First-principles data

At the optB88-vdW//rev-vdW-DF2 level, the decomposition of chemisorbed or physisorbed AlF3 to surface-bound AlF2 and F on Al/Co-terminated CoAl(110) (remark: this method puts whole depositions too far uphill) shows a Δ_rE for separately adsorbed species of 0.58 eV.
According to HSE06-D3(BJ)//r2SCAN+rVV10, the etch step (*NH)2(*O)Si(OH) + HF(g) → (*NH)2SiF(OH) + *OH (HF breaking the Si-O back bond, with a neighbouring group of the surface as the proton's relay) on amorphous Si2N2O with surface concentrations [NH2] = 1.7 nm⁻², [OH] = 3.4 nm⁻² and [NH] = 3.4 nm⁻² (central Si with r(Si–O) = 1.62, 1.66 Å and r(Si–N) = 1.70, 1.73 Å before reaction, scissile bond 1.66 Å, A_cell = 1.18 nm²) (remark: not checked against measurements; its edge-sharing tetrahedra may be unusually reactive; one patch of a glass that a learned potential made; one site of one small amorphous model; the surface is metastable, as it has a lower form) has a product energy minus the sum of the isolated reactant energies of -0.41 eV.